First-principles data

trigonal B2NP(11-20) (P3m1), 8.6 Å thick layer by HSE06 → ionization potential (IP) 5.1 eV
monoclinic silver diphosphide(0 0 1) (P2_1/c), 10.9 Å thick layer by HSE06@PBE (remark: doubtful: the step to a band edge, which was taken from another method's bands, may not hold here) → ionization potential (IP) 5.5 eV